Computed values

a hydrogen-like model (on r²SCAN's band mass) predicts that Na substituting for Hg in ordered Mg0.2Hg0.8Te (I-4) (remark: a hydrogen-like estimate) has a dopant acceptor ionization energy E_A − E_V of 0.02 eV and a deepest defect level measured from the nearest band edge of 0.02 eV.